First-principles data

According to r2SCAN+U, BaCrF5 in P2_12_12_1, No. 19 has a maximum integrated spin magnetization within an atomic sphere of 2.38 μ_B, a mean spin-splitting energy over the uppermost 1 eV of the occupied bands of 0.004 eV, a mean spin-splitting energy over the first 1 eV of the unoccupied bands of 0.004 eV and an energy change from the most favourable altermagnetic order to the most favourable competing order of 0.0 meV per magnetic atom.
At the r2SCAN+rVV10 level, Na4ScPu3Se8 in R-3m, No. 166 shows an energy above the convex hull of 7 meV per atom, a cohesive energy (E_coh) of 4.37 eV/atom, a crystal density of 6.12 g/cm³ and a formation energy E_f calculated with spin–orbit coupling (SOC) of -1.764 eV/atom.
At the r2SCAN+rVV10 level, SbN2Te2 in C2/m, No. 12 shows a shear modulus of 6.3 GPa, an elastic modulus of 16.4 GPa, a Poisson's ratio σ of 0.30, a crystal density of 4.54 g/cm³, a modulus of hydrostatic compression of 9.6 GPa and an A_U of 5.4.
According to r2SCAN+U, NaV3F10 in C2/c has a heat of formation of -3.2 eV/atom.
At the r2SCAN level, TaAgAu in P4/nmm shows a DOS(E_F) of 0.35 per eV per atom.
According to r2SCAN, tricalcium dinitride in Ia-3, No. 206 has a V_zz(Ca) of -3.72 ×10²¹ V/m², an EFG asymmetry (Ca) of 0.80, a magnitude of e²qQ/h at the Ca site of 3.67 MHz and a highest pure quadrupole resonance frequency of calcium of 0.732 MHz.
At the r2SCAN level, K3NpO4(O2) in P21/c shows an electron density-of-states effective mass of 30 m_e, an effective conduction band density of states (300 K) of 4e+21 per cm³, a splitting between the lowest and second-lowest conduction bands of 0.00 eV, a hole effective mass m_h* of 2.5 m_e, a m*_DOS,h of 6.5 m_e and a valence-band effective DOS at 300 K of 4.2e+20 per cm³.
At the r2SCAN level, Pt2Cu3 in C2/m shows a R(450 nm) of 58 %, a R(550 nm) of 62 %, a R(633 nm) of 65 % and a R(650 nm) of 66 %.
According to r2SCAN, Ti12IrIn3 in P4/mmm, No. 123 has a total m_s (with SOC) of 14.26 μB per formula unit.
According to r2SCAN, Hf3Ga in Pm-3m, No. 221 has an interband ε_2 at 0.5 eV of 55, an interband ε_2 at 0.75 eV of 54, an interband ε_2 at 1 eV of 55, an interband ε_2 at 1.25 eV of 42, an interband ε_2 at 1.5 eV of 35 and an interband ε_2 at 2 eV of 33.
At the r2SCAN level, HfZrZn3 in Cmcm, No. 63 shows a V_zz(Hf) of -22.2 ×10²¹ V/m², an EFG asymmetry (Hf) of 0.31, a magnitude of e²qQ/h at the Hf site of 1808 MHz, a highest pure quadrupole resonance frequency of hafnium of 384 MHz, a V_zz(Zr) of -11.5 ×10²¹ V/m² and an EFG asymmetry (Zr) of 0.16.
At the r2SCAN level, LaPdCuAs2 in I-4m2 shows a DOS(E_F) of 0.48 per eV per atom.
According to r2SCAN, YSc2Au in Immm, No. 71 has an elastic constant C11 of 126 GPa, an elastic constant C12 of 48.1 GPa, an elastic constant C13 of 51.2 GPa, an elastic constant C22 of 119 GPa, an elastic constant C23 of 23.1 GPa and an elastic constant C33 of 118 GPa.
According to r2SCAN+rVV10, barium titanium trisulfide in P2_1/m, No. 11 has a Pugh's ratio B/G of 2.28, a longitudinal acoustic velocity of 4.04 km/s, a v_t of 2.13 km/s, a mean sound speed of 2.38 km/s, a Debye temperature θ_D of 245 K and a minimum lattice contribution to the thermal conductivity of 0.55 W m⁻¹ K⁻¹.
At the r2SCAN level, FeNi2InN in P4/mmm shows a mean Bader charge on iron atoms of 0.60 e, a mean Bader charge on nickel atoms of 0.20 e, a mean Bader charge on indium atoms of 0.35 e and a mean Bader charge on nitrogen atoms of -1.34 e.
According to r2SCAN, Ir6CuGa5 in Cmmm, No. 65 has an unscreened free-carrier plasma energy ħω_p of 5.22 eV, a smallest eigenvalue of the unscreened plasma frequency tensor of 5.01 eV, a lowest plasmon energy ħω_pl of 20.18 eV, a total solar absorptance of an opaque surface of 46 %, a fraction of daylight transmitted by a 10-nm-thick film of 28 % and a width of the energy range where the principal components of Re ε differ in sign of 0.00 eV.